compound, space group, case, functional, remark, result
LaIrRhAs2, P4/nmm, "(100) slab, 8.6 Å thin film", HSE, doubtful: it includes the strain energy of another functional's geometry, surface energy σ 1.06 J m⁻²
GeBiTe3, P-31m, "sheet, 2 layers", r2SCAN+D3(BJ), -, hole effective mass (harmonic mean over directions) 0.573 m0
ordered Sr0.5Ca0.5Ga2, F-43m, "Na_Sr, 25% Na-doped", r²SCAN, -, a-axis lattice constant 7.987 Å; ⟨d⟩ from the doped site to its 16 NNs 3.306 Å; volume change per atom -1.410 %
MgZr6Sn, P-6m2, "Sc_Zr (site 1 of 2), site fraction 1/18", r²SCAN, -, substitution energy 0.05 eV